First-principles data

| compound | symmetry | theory | result |
|---|---|---|---|
| MgSn2 | Fddd | r²SCAN | mean Bader basin volume V_Bader of Mg 8.0 Å³; mean Bader basin volume V_Bader of Sn 33.3 Å³ |
| Cs-Hg compound CsHg2 | #74 | r²SCAN | mean Bader basin volume V_Bader of Cs 39.7 Å³; mean Bader basin volume V_Bader of Hg 37.6 Å³ |
| Lu-Al compound Lu3Al2 | #136 | r²SCAN | mean Bader basin volume V_Bader of Lu 20.2 Å³; mean Bader basin volume V_Bader of Al 28.8 Å³ |
| strontium iron iridium oxide Sr4Fe3IrO12 | #83 | r2SCAN+U | mean Bader basin volume V_Bader of Sr 15.4 Å³; mean Bader basin volume V_Bader of Fe 7.1 Å³; mean Bader basin volume V_Bader of Ir 10.3 Å³; mean Bader basin volume V_Bader of O 12.2 Å³ |
| LiGaGe-type LiZnSb | - | r²SCAN | mean Bader basin volume V_Bader of Li 4.0 Å³; mean Bader basin volume V_Bader of Zn 18.6 Å³; mean Bader basin volume V_Bader of Sb 38.0 Å³ |
| Ni-Ir-Zn compound NiIr2Zn4 | #139 | r²SCAN | mean Bader basin volume V_Bader of Ni 12.9 Å³; mean Bader basin volume V_Bader of Ir 19.7 Å³; mean Bader basin volume V_Bader of Zn 12.1 Å³ |
| nickel iridium sulfide Ni8IrS8 | #225 | r²SCAN | mean Bader basin volume V_Bader of Ni 11.0 Å³; mean Bader basin volume V_Bader of Ir 16.4 Å³; mean Bader basin volume V_Bader of S 17.9 Å³ |
| CsZn4SbO7 | #186 | r²SCAN | mean Bader basin volume V_Bader of Cs 26.7 Å³; mean Bader basin volume V_Bader of Zn 10.2 Å³; mean Bader basin volume V_Bader of Sb 9.3 Å³; mean Bader basin volume V_Bader of O 12.8 Å³ |
| Sr2PaScAs4 | P2/m | r2SCAN+rVV10 | mean Bader basin volume V_Bader of Sr 19.4 Å³; mean Bader basin volume V_Bader of Pa 21.2 Å³; mean Bader basin volume V_Bader of Sc 11.9 Å³; mean Bader basin volume V_Bader of As 34.8 Å³ |
| AuCu3-type YbIn3 | - | r²SCAN | mean Bader basin volume V_Bader of Yb 17.3 Å³; mean Bader basin volume V_Bader of In 26.8 Å³ |
| La-Ga-Sn compound La8GaSn2 | #12 | r²SCAN | mean Bader basin volume V_Bader of La 30.3 Å³; mean Bader basin volume V_Bader of Ga 34.5 Å³; mean Bader basin volume V_Bader of Sn 41.1 Å³ |
| hafnium iridium boride Hf3Ir5B2 | #127 | r²SCAN | mean Bader basin volume V_Bader of Hf 11.8 Å³; mean Bader basin volume V_Bader of Ir 18.8 Å³; mean Bader basin volume V_Bader of B 7.3 Å³ |
| ScMn3Ni8 | P3m1 | r²SCAN | mean Bader basin volume V_Bader of Sc 10.0 Å³; mean Bader basin volume V_Bader of Mn 12.1 Å³; mean Bader basin volume V_Bader of Ni 12.8 Å³ |
| La-Y-Ag-Sn compound LaYAg2Sn2 | #156 | r²SCAN | mean Bader basin volume V_Bader of La 24.0 Å³; mean Bader basin volume V_Bader of Y 17.0 Å³; mean Bader basin volume V_Bader of Ag 24.6 Å³; mean Bader basin volume V_Bader of Sn 30.8 Å³ |
| Y-Ir-Al compound Y2Ir3Al | #166 | r²SCAN | mean Bader basin volume V_Bader of Y 14.2 Å³; mean Bader basin volume V_Bader of Ir 24.1 Å³; mean Bader basin volume V_Bader of Al 6.2 Å³ |
| barium mercury nickel fluoride BaHgNiF6 | #163 | r2SCAN+U | mean Bader basin volume V_Bader of Ba 26.6 Å³; mean Bader basin volume V_Bader of Hg 19.0 Å³; mean Bader basin volume V_Bader of Ni 8.7 Å³; mean Bader basin volume V_Bader of F 16.2 Å³ |
| GeSi2As3 | C2/m | r2SCAN+rVV10 | mean Bader basin volume V_Bader of Ge 19.7 Å³; mean Bader basin volume V_Bader of Si 15.2 Å³; mean Bader basin volume V_Bader of As 29.7 Å³ |
| TbMoO4F | #14 | r²SCAN | mean Bader basin volume V_Bader of Tb 13.2 Å³; mean Bader basin volume V_Bader of Mo 10.3 Å³; mean Bader basin volume V_Bader of O 15.2 Å³; mean Bader basin volume V_Bader of F 14.1 Å³ |
| CdGaF5·7H2O | #2 | r2SCAN+rVV10 | mean Bader basin volume V_Bader of Cd 14.6 Å³; mean Bader basin volume V_Bader of Ga 6.5 Å³; mean Bader basin volume V_Bader of O 17.6 Å³; mean Bader basin volume V_Bader of H 1.6 Å³; mean Bader basin volume V_Bader of F 15.2 Å³ |
| cesium holmium zinc telluride CsHoZnTe3 | #63 | r2SCAN+rVV10 | mean Bader basin volume V_Bader of Cs 38.9 Å³; mean Bader basin volume V_Bader of Ho 17.1 Å³; mean Bader basin volume V_Bader of Zn 16.3 Å³; mean Bader basin volume V_Bader of Te 46.4 Å³ |
| tungsten ruthenium boride W2RuB2 | #71 | r²SCAN | mean Bader basin volume V_Bader of W 13.2 Å³; mean Bader basin volume V_Bader of Ru 13.9 Å³; mean Bader basin volume V_Bader of B 7.8 Å³ |
| PdSO4 | C2/c | r²SCAN | mean Bader basin volume V_Bader of Pd 19.1 Å³; mean Bader basin volume V_Bader of S 3.5 Å³; mean Bader basin volume V_Bader of O 15.2 Å³ |
| Ba2Ag2TeSF2 | #99 | r²SCAN | mean Bader basin volume V_Bader of Ag 20.4 Å³; mean Bader basin volume V_Bader of Ba 24.9 Å³; mean Bader basin volume V_Bader of Te 37.1 Å³; mean Bader basin volume V_Bader of S 27.4 Å³; mean Bader basin volume V_Bader of F 15.0 Å³ |
| Ca5GeSe6 | C2/m | r2SCAN+rVV10 | mean Bader basin volume V_Bader of Ca 13.7 Å³; mean Bader basin volume V_Bader of Ge 18.8 Å³; mean Bader basin volume V_Bader of Se 36.0 Å³ |
| potassium yttrium indium selenide K3Y2InSe6 | #12 | r2SCAN+rVV10 | mean Bader basin volume V_Bader of K 21.2 Å³; mean Bader basin volume V_Bader of Y 15.3 Å³; mean Bader basin volume V_Bader of In 17.2 Å³; mean Bader basin volume V_Bader of Se 37.6 Å³ |
| C10H4F4O2 | P-1 | r2SCAN+rVV10 | mean Bader basin volume V_Bader of C 10.1 Å³; mean Bader basin volume V_Bader of H 3.6 Å³; mean Bader basin volume V_Bader of O 16.1 Å³; mean Bader basin volume V_Bader of F 15.5 Å³ |
| Ti-Cr-Al compound Ti2CrAl | #123 | r²SCAN | mean Bader basin volume V_Bader of Ti 11.7 Å³; mean Bader basin volume V_Bader of Cr 17.3 Å³; mean Bader basin volume V_Bader of Al 19.8 Å³ |
| Fe-Ni compound Fe4Ni3 | #2 | r²SCAN | mean Bader basin volume V_Bader of Fe 10.9 Å³; mean Bader basin volume V_Bader of Ni 11.8 Å³ |
| Y-Ni-Au-Sn compound Y2Ni3AuSn4 | #115 | r²SCAN | mean Bader basin volume V_Bader of Y 17.0 Å³; mean Bader basin volume V_Bader of Ni 16.9 Å³; mean Bader basin volume V_Bader of Au 24.3 Å³; mean Bader basin volume V_Bader of Sn 22.7 Å³ |
| La-Fe-Cu compound La6FeCu2 | #14 | r²SCAN | mean Bader basin volume V_Bader of La 31.0 Å³; mean Bader basin volume V_Bader of Fe 22.1 Å³; mean Bader basin volume V_Bader of Cu 30.4 Å³ |
| Pd-Pt-Zn compound Pd5PtZn6 | #71 | r²SCAN | mean Bader basin volume V_Bader of Pd 16.5 Å³; mean Bader basin volume V_Bader of Pt 19.1 Å³; mean Bader basin volume V_Bader of Zn 10.9 Å³ |
| LaZrSn | P4/nmm | r²SCAN | mean Bader basin volume V_Bader of La 27.2 Å³; mean Bader basin volume V_Bader of Zr 22.0 Å³; mean Bader basin volume V_Bader of Sn 39.0 Å³ |